Simulation summary

1. Cl$_{6}$CsCuPdRb [I$\bar{4}$m2]: SevenNet-l3i5 (machine-learned potential) (remark: doubtful: the cell and its end members may not have kept one structure) energy of mixing from Cs2PdCuCl6 and Rb2PdCuCl6 in the I4/mmm structure -5.668 meV/atom